Simulation summary

[r2SCAN] amorphous InGaZnO4 of low density (5.24 g/cm³), 96 O atoms, defect-free, quenched sample 6 (remark: not checked against measurements; a learned potential made the glass): initial-state O 1s BE shift vs. the overall O mean, averaged over the 9 atoms with 2 Ga and 1 Zn nearest neighbors = 0.09 eV, initial-state O 1s BE shift vs. the overall O mean, averaged over the 7 atoms with 1 Ga and 2 Zn nearest neighbors = -0.29 eV, initial-state O 1s BE shift vs. the overall O mean, averaged over the 10 atoms with 2 In and 1 Ga nearest neighbors = -0.15 eV, mean initial-state O 1s BE of the 6 atoms with a first shell of 2 In, 1 Ga and 1 Zn minus that of all O atoms = 0.28 eV, initial-state O 1s BE shift vs. the overall O mean, averaged over the 6 atoms with 2 In and 2 Zn nearest neighbors = 0.08 eV, initial-state O 1s core-electron binding energy (CEBE) relative to the mean of all O atoms, averaged across the 3 with bonds to 3 In = -0.23 eV